| crystal | case | method | remark | lower bound on log₁₀ of the uptake rate on H-passivated SiGe relative to that on SiO₂ (T = 150 °C) | lower bound on log₁₀ of the uptake rate on H-passivated SiGe relative to that on SiO₂ (T = 250 °C) | lower bound on log₁₀ of the uptake rate on H-passivated SiGe relative to that on SiO₂ (T = 350 °C) | upper limit of log10 S at 150 °C (S = uptake rate on H-terminated SiGe divided by that on SiO₂) | upper limit of log10 S at 250 °C (S = uptake rate on H-terminated SiGe divided by that on SiO₂) | upper limit of log10 S at 350 °C (S = uptake rate on H-terminated SiGe divided by that on SiO₂) |
|---|---|---|---|---|---|---|---|---|---|
| Si0.5Ge0.5(100)-(2×1), with one H on each dimer atom versus amorphous SiO2 with 4.1 OH per nm² | initial uptake of HfCl4 with no inhibitor, 10 Pa precursor partial pressure | transition-state theory on optB88-vdW//r2SCAN+rVV10 (no better than guessing on published processes) | r2SCAN+rVV10 missed its lab check on sticking probabilities; first steps on ideal surfaces, not a film's selectivity; one patch of a glass that a learned potential made; the limits are for a further step that takes 1 s or no time; the slab has a lower form; this approach missed its lab check on selectivity | -14.0 | -11.9 | -10.5 | -11.0 | -9.7 | -8.7 |